DFT results

gas-phase reaction AlHMe2 + NH3 → AlHMe(NH2) + CH4 by r²SCAN-D4//PBE0-D3(BJ) (remark: not checked against measurements) -> enthalpy of reaction at 298 K -104.2 kJ/mol
gas-phase reaction Si(CH3)3(NHSi(CH3)3) + Si(OH)(OSiH3)3 → Si(OH)(CH3)3 + Si(CH3)3(NHSi(OSiH3)3), second reactant: a molecular model of a lone silanol; surface modeled: silica by PBE0-D3(BJ)//ωB97X-D3(BJ) (remark: not checked against measurements) -> ΔH_rxn at 298 K -11.2 kJ/mol